Computed values

1. GeI₂Cl (010) surface (#12): r²SCAN+rVV10 specific surface energy 0.10 J/m²
2. Bi₂Ag₂La (111) surface (#63): r²SCAN+rVV10 specific surface energy 0.92 J/m²
3. AuSbN₂ (111) surface (#122): r²SCAN (remark: perhaps lowered by a distortion) specific surface energy 0.28 J/m²
4. antiperovskite PbCa₃O (100) surface (#221): r²SCAN+rVV10 (remark: may be polar) specific surface energy 1.16 J/m²
5. Pt₂Pd₃La (201) surface (#65): r²SCAN specific surface energy 1.52 J/m²
6. alacranite (As8S9) (P2/c), (120) surface: r²SCAN+rVV10 specific surface energy 0.21 J/m²
7. Nb₃Ge₂ (201) surface (#127): PBEsol specific surface energy 2.01 J/m²
8. Ag₂Ba (112̄2) surface (#191): r²SCAN specific surface energy 0.56 J/m²
9. Ir₄Ni₃Ta (114) surface (#139): r²SCAN specific surface energy 2.35 J/m²
10. NiGdC₂ (111) surface (#38): r²SCAN specific surface energy 1.42 J/m²
11. CoSr₃N₃ (101̄1) surface (#176): r²SCAN specific surface energy 0.88 J/m²
12. La6BiS4 (Cmcm), (010) surface: r²SCAN+rVV10 specific surface energy 1.13 J/m²
13. Fe₃Zr₂Si (202̄3) surface (#194): r²SCAN specific surface energy 2.43 J/m²
14. Ta4NiB (P4/nbm), (001) surface, no spin: r²SCAN specific surface energy 2.86 J/m²
15. Bi₂Ca₂O₅ (100) surface (#11): r²SCAN specific surface energy 0.16 J/m²
16. B₄PF₉ (011) surface (#62): r²SCAN specific surface energy 0.05 J/m²
17. Hg₂MgSe₃ (130) surface (#44): r²SCAN specific surface energy 0.29 J/m²
18. WCo (P63/mmc), (11-21) surface, no spin: PBEsol specific surface energy 3.70 J/m²
19. CuAs₂O₆ (112̄) surface (#12): r²SCAN+U specific surface energy 0.74 J/m²
20. IrCo (111) surface (#141): r²SCAN specific surface energy 2.47 J/m²
21. Te₂Se (112̄0) surface (#186): r²SCAN+rVV10 specific surface energy 0.29 J/m²
22. VS₂I₂ (11̄2) surface (#2): r²SCAN+D4 specific surface energy 0.15 J/m²
23. MnNb₃₆Si₂₃ (011) surface (#25), spin-paired calculation: PBEsol specific surface energy 2.37 J/m²
24. LiRh3 (Imm2), (010) surface: r²SCAN specific surface energy 2.03 J/m²